First-principles data

PBE predicts that CdSnO3 [C2/m] has a cell volume per atom of 14.5 Å³/atom.
PBEsol predicts that Ta3SbSe10 [P4mm] has a cell volume per atom of 42.8 Å³/atom.